Compound, System, Theory, Remark, ¹⁷O quadrupolar coupling constant C_Q [MHz]
InGaZnO4 with an amorphous structure, "O atom (bonded to 2 In and 2 Zn at 1.95 to 2.28 Å), non-defective cell, melt-quench realization 2", LAK on r2SCAN geometries, such values missed their lab check; a learned potential made the glass, -2.59